Computed values

crystal; case; functional; remark; result
clean W(110); reaction Si2Cl6 → Si2Cl5* + Cl*, 1.13 nm² periodic slab, gas held at 10 Pa; transition-state theory on r²SCAN+rVV10; "this method missed its lab check on sticking probabilities; a lower, reacted state exists; with estimated vibrations"; "log10 of the net rate per site in s⁻¹ at 150 °C, ignoring competing reactions 4.2; log10 of the net rate per site in s⁻¹ at 250 °C, ignoring competing reactions 4.1; log10 of the net rate per site in s⁻¹ at 350 °C, ignoring competing reactions 3.9; log10 of the net rate per site in s⁻¹ at 450 °C, ignoring competing reactions 3.5"
a-SiO₂ (4.1 OH/nm²); "reaction O-H* + Mo(NtBu)2(NMe2)2 → O-Mo(NtBu)2(NMe2)* + HNMe2 (Mo(NtBu)2(NMe2)2 = bis(tert-butylimido)bis(dimethylamido)molybdenum) at a full inhibitor layer of butylphosphonic acid (bound by BuPO3H2 + OH* → PC4H10O3* + H2O; 3.4 per nm²), 1.45 nm² periodic slab, gas held at 10 Pa"; transition-state theory on r²SCAN+rVV10; "not checked against measurements; from a constrained structure, not a true saddle; one patch of a glass that a learned potential made; the final products' energy is unknown; the slab has a lower form; with estimated vibrations"; "log10 of the net rate per site in s⁻¹ at 150 °C, ignoring competing reactions -54.8; log10 of the net rate per site in s⁻¹ at 250 °C, ignoring competing reactions -45.9; log10 of the net rate per site in s⁻¹ at 350 °C, ignoring competing reactions -39.8"
bare Cu(111); "reaction Zr(NMe2)4 → C8H23N4Zr* + H* (by C-H scission; Zr(NMe2)4 = tetrakis(dimethylamido)zirconium) at a full inhibitor layer of acetic acid (bound by AcOH → C2H3O2* + ½ H2; 6.7 per nm²), less one molecule per cell,, 1.48 nm² cell, gas at 10 Pa"; transition-state theory on rev-vdW-DF2//r²SCAN+rVV10; "not checked against measurements; an unconfirmed saddle; assumes that the H is carried off; the inhibitors move aside, over an unknown barrier; with estimated vibrations"; "log10 of the net rate per site in s⁻¹ at 150 °C, ignoring competing reactions -1.9; log10 of the net rate per site in s⁻¹ at 250 °C, ignoring competing reactions -2.4; log10 of the net rate per site in s⁻¹ at 350 °C, ignoring competing reactions -2.7"
clean Ru(0001); "reaction [C4H9S]* + Ti(NMe2)4 → NMe2* + [C4H9S]Ti(NMe2)3 (Ti(NMe2)4 = tetrakis(dimethylamido)titanium) at a full inhibitor layer of butanethiol (bound by BuSH → C4H9S* + ½ H2; 5.7 per nm²), 1.57 nm² periodic slab, gas held at 10 Pa"; transition-state theory on optB88-vdW//r²SCAN+rVV10; "not checked against measurements; a structure isn't fully relaxed; a surface atom is drawn up, over an unknown barrier; an inhibitor lifts off the surface, over an unknown barrier; from a constrained structure, not a true saddle; its electronic state is in doubt; the final products' energy is unknown; with estimated vibrations"; "log10 of the net rate per site in s⁻¹ at 150 °C, ignoring competing reactions -75.8; log10 of the net rate per site in s⁻¹ at 250 °C, ignoring competing reactions -62.6; log10 of the net rate per site in s⁻¹ at 350 °C, ignoring competing reactions -53.7"